DFT results

| compound | symmetry | system | functional | remark | RPA energy released on N2 uptake [eV per molecule] |
|---|---|---|---|---|---|
| half-Heusler MgCuSb | F-43m | reaction: uptake_N2 | the RPA on a reaction (on r²SCAN's orbitals, with some energies from r²SCAN) | with the correction of another form of a product | 1.28 |
| YPtGe | I4_1md, no. 109 | - | the RPA on a reaction (on r²SCAN's orbitals, with some energies from r²SCAN) | from its rivals | 2.58 |